First-principles data

| Crystal | Symmetry | Case | Method | Remark | Electron affinity [eV] | lab value |
|---|---|---|---|---|---|---|
| AlBAs2 (11-20) surface | #160 | 9.3 Å film | HSE06 | - | 4.2 | - |
| Pb2ZrTiO6 (010) surface | #38 | 16.1 Å film | LDA | - | 3.1 | - |
| MgCdSe2 (10-10) surface | #186 | 11.2 Å film | PBE | - | 4.5 | - |
| HfPt3S3Se5 | - | nanosheet | HSE06 | doubtful | 4.6 | - |
| InP (110) surface | - | 8.4 Å film | HSE06@PBE | - | 3.8 | electron affinity = 4.38 eV (single crystal, (110) face, photoelectric threshold minus gap) |
| Al3N2As (100) surface | #44 | 6.6 Å film | r2SCAN+SOC | - | 3.3 | - |
| InAlO3 (11-20) surface | #161 | 7.7 Å film | vdW-DF-cx | - | 4.8 | - |
| wurtzite MgTe | P63mc | (11-20) surface, 6.9 Å film | HSE06 | - | 2.9 | - |
| Si (001) surface | - | 21.7 Å film, hydrogen-capped | PBEsol | - | 4.1 | - |
| B2AlAsSb2 | P3m1 | (11-20) surface, 3.8 Å film | HSE06+D3(BJ) | - | 3.8 | - |
| InGaS2 | R3m | sheet, 3 layers | r2SCAN+D3(BJ) | doubtful | 5.0 | - |
| Sc3InN4 (110) surface | #123 | 4.6 Å film | PBE | - | 2.8 | - |